{"compound": "Mo Σ7 (321)[-111] symmetric tilt GB (bcc) containing Bi", "system": "1 solute atom per 0.93 nm²", "method": "DFT-r2SCAN", "remark": "this method missed its lab check", "segregation energy from a substitutional site in bulk Mo (negative if bound) (most stable site) [eV]": -1.64}